Calculated properties

According to PBEsol, a neutral praseodymium-on-cadmium antisite defect (Pr_{Cd}) in Pr-Ni-Cd compound PrNi4Cd (space group F-43m) (24-atom host supercell) has a DOS within ~0.4 eV of EF of 1.871 states/eV per atom, a spin polarization around the Fermi energy of 69.92 %, a total spin magnetic moment of the cell of 8.216 μB and a maximum local spin moment of 1.914 μB.

At the PBEsol level, chromium replacing iron (Cr_{Fe}) in Fe-Ni-Ag compound FeNi6Ag (space group P4/mmm) (on 1 of 4 sublattice sites) (remark: doubtful: the run may have ended in a false, metastable or unconverged electronic or spin state) shows a DOS within ~0.4 eV of EF of 1.141 states/eV per atom, a spin polarization around the Fermi energy of -33.78 % and a total spin magnetic moment of the cell of 20.31 μB.

At the LDA level, a neutral silver-on-hafnium antisite defect (Ag_{Hf}) in Hf-Pt-Ag compound HfPt6Ag (space group P4/mmm) (32-atom host supercell) shows a DOS within ~0.4 eV of EF of 0.850 states/eV per atom.

At the LDA level, the (100) surface plane of V-Mo compound V7Mo2 (space group C2/m) (d_slab = 9.0 Å) (remark: doubtful: it includes the strain energy of another functional's geometry) shows a surface energy per unit area of 3.28 J/m^2.

At the PBEsol+DMFT level, vanadium oxide (V8O) (space group P42/mnm) shows a largest long-lived d-shell local moment in the paramagnetic state of 0.222 μB, a largest unscreened (instantaneous) d-shell local moment of 1.912 μB and a quasiparticle mass enhancement factor m*/mb of 1.348.

According to PBEsol, a neutral zinc-on-germanium antisite defect (Zn_{Ge}) in InZnGeN3 (space group P21) (36-atom supercell, referenced to the pure elements) (remark: doubtful) has an E_f of 3.55 eV.

According to r2SCAN+rVV10, cesium vanadium bromide (Cs2VBr6) (space group Fm-3m) has a maximum local spin moment of 1.208 μB.

According to PBEsol, the Ni-Au-Sn-Bi compound NiAuSnBi (space group P3m1) has a stiffness matrix element C13 of 77.74 GPa, a stiffness matrix element C33 of 156.1 GPa, a stiffness matrix element C44 of 38.68 GPa, a Hill-averaged Poisson ratio of 0.354, a longitudinal wave speed cL in a polycrystal of 3.497 km s⁻¹ and a transverse elastic wave velocity in the polycrystal of 1.661 km s⁻¹.

According to r2SCAN, the Zr-In compound ZrIn6 (space group Fm-3m) has a lattice constant a of 8.905 Å.

At the r2SCAN+rVV10 level, a neutral nickel-on-copper antisite defect (Ni_{Cu}) (next to 8 Cu and 4 Ni) in Co-Ni-Cu compound Co2Ni3Cu2 (space group I4mm) (35-atom supercell, referenced to the pure elements) (remark: doubtful: it includes the strain energy of another functional's geometry) shows an E_f of 0.10 eV.

According to r2SCAN, the (100) surface of Si3Ge2Sn (space group I-4m2) (4.0 Å film, hydrogen-capped) has a VBM depth below vacuum of 4.75 eV.

At the OFR2 level, a neutral platinum-on-niobium antisite defect (Pt_{Nb}) in ordered Ta1.5Nb1.5Pt (space group R32) (32-atom host supercell) shows a DOS within ~0.4 eV of EF of 0.915 states/eV per atom.